Simulation summary

Calculations on an O atom (bonded to 2 In and 1 Ga; 3.75 Å from the defect) at an O vacancy holding one H (charge +1; as H on metal; the missing O was bonded to 2 Ga; nearest metals Ga at 1.8 Å, Ga at 2.0 Å, Ga at 2.7 Å, In at 3.3 Å and In at 3.6 Å) in amorphous In-Ga oxide (In:Ga = 1:2) with r2SCAN (remark: not checked against measurements; a learned potential made the glass; without the cell's charged background, about 0.2 eV higher per unit of positive charge; with the core hole its sign may differ) yield an O 1s binding energy shift in the initial-state approximation, relative to the O mean in the pristine film of -0.15 eV and an initial-state O 1s core-level binding energy shift relative to the same atom in the defect-free structure of 0.02 eV.

With r2SCAN, we obtain for the (Ta_Hf + Y_Zr) complex in ordered Hf0.5Zr0.5O2 (Pc) (polar orthorhombic phase, Hf and Zr in alternate (001) planes, charge 0) (remark: such values missed their lab check) an O 1s binding energy shift relative to defect-free bulk in the initial-state approximation (single atom 0.9 Å from the defect centre) of 0.07 eV, an initial-state O 1s ΔBE referenced to the defect-free host (1 atom, distance to defect center 2.1 Å, algebraic minimum over 2 nonequivalent sites at that distance) of -0.23 eV, an initial-state chemical shift of the oxygen 1s binding energy, referenced to the perfect lattice, for the atom with the higher value of 2 distinct kinds lying 2.1 Å from the centre of the defect of 0.56 eV, an O 1s binding energy shift relative to defect-free bulk in the initial-state approximation (single atom 2.6 Å from the defect centre) of 0.24 eV, an O 1s binding energy shift relative to defect-free bulk in the initial-state approximation (single atom 2.7 Å from the defect centre) of 0.28 eV and an O 1s binding energy shift relative to defect-free bulk in the initial-state approximation (single atom 2.8 Å from the defect centre) of -0.16 eV.

Calculations on an added fluorine atom in amorphous Ta50Si20N30 (in one cell, at the highest saddle of the easiest endless path, with nearby atoms Ta 2.02, Si 2.27, Ta 2.36, Ta 2.50 Å away, without zero-point energy) with RPBE on rescaled r2SCAN geometries (remark: not checked against measurements; the glass itself settled at a site, which makes this unsure; for H in metallic glasses such barriers are mostly above the measured ones; a learned potential made the glass) yield an Ea for diffusion of 2.72 eV.

With DD-r2SCAN, we obtain for the (Ge_Ga + Zn_Ga) complex in monoclinic Ga2O3 (in its lowest form at each charge) (remark: the pair may not be bound; the supercell may bias an open shell's anisotropy; not checked against measurements) a lowest principal value of the defect elastic dipole, q = +2, Fermi energy at the valence-band maximum (expansion positive) of 4.0 eV, an intermediate principal component of the defect elastic dipole in charge state +2, Fermi energy at the valence-band maximum, positive for a defect that expands the host of 6.0 eV and a highest elastic dipole principal value for the defect with charge +2, Fermi level at the top of the valence band (expansion positive) of 6.7 eV.

With r2SCAN+rVV10, we obtain for a surface Si atom (bonded to H and Si, and to 2 O of the adsorbate; 0.8 Å below the adsorbate-free surface's top heavy atom) beside reacted RuO4 (split into ORu (on Si) and 3 × O (on Si)) on Si(100)-(2×1), with one NH2 and one H on each dimer, and every NH2 on the same side of the row (coverage 0.85 per nm²) (remark: other products may be lower) a d(Si–H) of 1.49 Å, a d(Si–Si) of 2.52 Å, a shortest Si–O_ads bond distance of 1.63 Å and a distance from Si to its farthest bonded O neighbour in the adsorbate of 1.68 Å.

With r2SCAN molecular dynamics, we obtain for one impact of a neutral 50 eV Ar atom on clean Si0.5Ge0.5(100)-p(2×2) surface with buckled dimers (incident along the normal, on a line that passes 0.80 Å from Ge at the top and 1.81 Å from Ge 1.5 Å below the top, slab at 0 K, depths below the host's highest atom, negative above it) (remark: one trajectory, not a mean) a projectile nearest-neighbour distance after 0.8 fs of 3.85 Å, a projectile nearest-neighbour distance after 5 fs of 3.22 Å, a projectile nearest-neighbour distance after 9.2 fs of 2.60 Å, a projectile nearest-neighbour distance after 13.5 fs of 2.00 Å, a projectile nearest-neighbour distance after 18 fs of 1.50 Å and a projectile nearest-neighbour distance after 20.2 fs of 1.40 Å.

Calculations on Rh on Ti's site in tetragonal SrTiO3 (I4/mcm) (charge 0, spin 1/2, about C1 symmetry, nucleus: Rh with 6 O at 1.93 to 2.01 Å, part of the defect and with the most spin) with HSE06 (remark: some of the distortion may be the host's own) yield a net spin within the atom's Voronoi cell of 0.662 electrons, a s-orbital spin population in the atom's PAW sphere of 0.002 electrons, a p-projected spin magnetization within the atom's PAW sphere of 0.001 electrons and an integrated d spin density inside the atomic PAW sphere of 0.657 electrons.

Calculations on an O atom (neighbours Ga at 1.88 Å (which has 5 O), Ga at 1.89 Å (5 O), In at 2.21 Å (6 O)) in amorphous In-Ga-Zn oxide (In:Ga:Zn = 2:3:1) (defect-free, quenched sample 6, 1 eV broadening, energy scale calibrated to ZnO's measured peak) with r2SCAN with a full core hole (remark: not checked against measurements; a learned potential made the glass) yield a σ_peak (O K-edge absorption, 1st of 2 peaks) of 1.29 Mb and a peak absorption cross section at the oxygen K edge (2nd peak out of 2) of 0.70 Mb.

Calculations on Al on Si's site next to Ti on Si's site in 4H-SiC (P63mc) (4H polytype, charge -1, on the Si site with 4 C at 1.89 to 1.90 Å and the Si site with 4 C at 1.88 to 1.89 Å) with r2SCAN yield a Bader charge on a single C atom at 1.2 Å from the defect centre of -2.51 e, a 2-atom average QTAIM charge for the lower-valued of 2 kinds of C site 2.5 Å from the defect centre of -2.79 e, an average Bader charge of 2 C atoms 2.5 Å from the defect center (higher-valued of 2 types at that distance) of -2.53 e, a Bader charge on a single Si atom at 2.7 Å from the defect centre of 2.75 e, a C QTAIM charge (single atom, 3.4 Å from the defect centre, lower-valued of 2 site types there) of -2.78 e and a q_Bader(C) for one atom 3.4 Å from the defect center (higher of 2 distinct values at this distance) of -2.53 e.

Calculations on Co on Dy's site in Dy2O3 (Ia-3) (on the 8a site with 6 O neighbours at a mean 2.28 Å) with r2SCAN yield a QTAIM charge of the Co atom with the defect in the +2 charge state of 1.77 e, a QTAIM charge of the Co atom with the defect in the +1 charge state of 1.67 e, a QTAIM charge of the Co atom with the defect in the 0 charge state of 1.66 e, a QTAIM charge of the Co atom with the defect in the -1 charge state of 1.35 e and a QTAIM charge of the Co atom with the defect in the -2 charge state of 0.72 e.

Calculations on Y/F co-substituted polar orthorhombic HfO2, Y at 3.12% of the cation sublattice and F at 1.56% of the anion sublattice (stress-free, one quasi-random Hf31YO63F cell, single domain, axis 1 the long one and 3 along the polarization as counted from fluorite) with r2SCAN (remark: not checked against measurements) yield an elastic stiffness C11 of 381 GPa, an elastic stiffness C22 of 411 GPa, an elastic stiffness C33 of 404 GPa, an elastic stiffness C23 of 133 GPa, an elastic stiffness C13 of 110 GPa and an elastic stiffness C12 of 146 GPa.

With HSE06-D3(BJ)//r2SCAN+rVV10, we obtain for the reaction O-H* + TiCl4 → O-TiCl3* + HCl (first ligand exchange) on hydroxylated m-HfO2(-111) with 2.3 terminal OH, 2.3 bridging OH and 2.3 H2O per nm² (1.31 nm² cell) (remark: other bonds change too) a theoretical HOMO–LUMO gap of the thin slab after reaction (including surface states, any gaseous by-product removed) of 4.48 eV, a highest occupied level of the slab relative to the vacuum level after the reaction and removal of any gaseous product of -8.06 eV and a slab LUMO energy relative to vacuum after the reaction step (any gaseous product removed) of -3.58 eV.

With HSE06-D3(BJ), we obtain for the band of the antisymmetric Hf-Cl stretch of Cl bonded to Hf (2 modes per cell) at the reacting site after the step O-H* + HfCl4 → O-HfCl3* + HCl on β-Si3N4(0001) with surface densities of 6.0 nm⁻² for OH and 6.0 nm⁻² for NH (1.5 nm² cell) (remark: such values missed their lab check in r2SCAN+rVV10; the product may have lower forms; less sure, as it couples to atoms that were held) a harmonic vibrational frequency (intensity-weighted average) of 395 cm^-1.

Calculations on an additional Sr atom in organosilicate glass (SiCOH) containing one CH3 group for every three Si (charge +1, Fermi level at mid-gap, mean over cells' lowest sites) with r2SCAN+rVV10 on r2SCAN geometries (remark: not checked against measurements; the glass is a bond-switching model) yield a solution energy referenced to bulk Sr of -0.81 eV and a solution energy (atomic Sr reference) of -2.79 eV.

With RPBE, we obtain for Y diffusion in bulk hcp Ru (remark: the same calculation in r2SCAN missed its lab check) an excess energy of Y on a substitutional site over the most favorable Y configuration there of 0.00 eV and an energy of the Y_Ru–V_Ru pair relative to the most stable Y state there of 1.87 eV.

Calculations on an O atom (of a hydroxyl; neighbours Zn at 1.99 Å (which has 5 O), Zn at 2.05 Å (4 O); H at 0.969 Å; 0.97 Å from the defect) at interstitial H (charge -1; as a hydroxyl; nearest metals Zn at 2.3 Å, Zn at 2.4 Å, Zn at 2.5 Å, In at 2.5 Å and Zn at 2.8 Å) in amorphous phase of In-Ga-Zn-O with 5:1:6 cation stoichiometry with r2SCAN ΔSCF (remark: a learned potential made the glass; it may ionize in a larger cell; metals trap two of the electrons, and in HSE06 such forms are almost never as stable as charge +1; without the cell's charged background, about 0.2 eV higher per unit of positive charge) yield an O 1s binding energy relative to the average for oxygen in the defect-free film of 0.47 eV.

With ωB97M-V/SMD//B3LYP-D4 with 12 explicit outer waters, we obtain for [B(C2H3O2)(OH)2](aq) + H2O ⇌ [B(C2H3O2)(OH)3]⁻(aq) + H⁺(aq) (ligand, in any protonation state: acetate) (remark: this method missed its lab check; the method's mean absolute error on like measurements is 1.6 log units) an acid dissociation exponent at 25 °C of 0.5 and a ΔG° of reaction at 25 °C of 2.8 kJ mol⁻¹.

Calculations on a-InGaZnO (In:Ga:Zn = 3:1:2) with one O atom replaced by F (at an O site originally bonded to In at 2.09 Å, In at 2.10 Å, In at 2.15 Å) with r2SCAN (remark: a learned potential made the glass; not checked against measurements; one site in one model) yield a Fermi level, counted upwards from the conduction band minimum, at which the ion takes two electrons and parts into a neutral O vacancy and a distant ion (charge +1) of 0.94 eV.

Calculations on the reaction Si-O + HCl → Si-Cl + H-O of one molecule with one Si-O bond in vitreous Si4O5N2 (at one 1.64 Å bond picked as typical, with the attacked Si bonded to 3 O and 1 N, and the leaving O to 2 Si at an angle of 117° to the bond, in the product) with r2SCAN+rVV10 (remark: a learned potential made the glass) yield an internuclear distance r between the attacked silicon and the leaving oxygen of 2.93 Å, a r(Si_attacked–Cl_molecule) of 2.06 Å, an interatomic distance between the reacting molecule's Cl and the migrating H of 2.16 Å and an O(leaving)–H(transferred) distance of 0.97 Å.

With r2SCAN-D4/SMD//B3LYP-D4 with no outer waters, we obtain for the aqueous half-reaction [SbOF4(OH)]²⁻ + 2 H⁺ + 2 e⁻ → [SbF4(OH)]²⁻ + H2O (remark: the same calculation in ωB97M-V/SMD missed its lab check; the method's mean absolute error on like measurements is 0.26 V) an E°_red (vs. SHE) of 0.46 V.

With HSE06, we obtain for a C_N center in Al7BN8 (Cm) (an ordered alloy, on the 2a site with 1 B + 3 Al neighbours at a mean 1.83 Å, with the pure elements as reservoirs) (remark: an unsure finite-size correction; not checked against measurements) a defect formation energy of the +5 charge state for EF at the valence band edge of 0.46 eV.

With r2SCAN, we obtain for a Zn atom (bonded to 4 O; 3.32 Å from the defect) at interstitial H (charge +1; as a hydroxyl; nearest metals Ga at 2.3 Å, Zn at 2.6 Å, Zn at 2.6 Å, Ga at 3.0 Å and Zn at 3.3 Å) in Ga-Zn-O in the amorphous phase (Ga:Zn at. ratio 2:1) (remark: such values missed their lab check; a learned potential made the glass; the sign means little, as η is near 1) a C_Q (e²qQ/h) of ⁶⁷Zn of 10.3 MHz and an electric field gradient asymmetry parameter of 0.99.

Calculations on an ordered monolayer of the thiol C12H23F3S (R-SH → RS* + ½ H2, R = 12,12,12-trifluorododecyl) on pristine Rh(111) with optB88-vdW on rev-vdW-DF2 geometries (remark: this kind of calculation missed its lab check) yield a most stable coverage by energy per molecule (among 3.22, 4.02 and 4.6) of 4.02 molecules/nm².

With rev-vdW-DF2, we obtain for adsorbed SiF3N(CH3)2 on Si-terminated Mo5Si3(110) (remark: this method missed its lab check on binding energies) an adsorption free energy in the harmonic approximation at 200 °C and 10 Pa of 0.78 eV, an adsorption free energy in the harmonic approximation at 300 °C and 10 Pa of 1.02 eV and an adsorption free energy in the harmonic approximation at 400 °C and 10 Pa of 1.27 eV.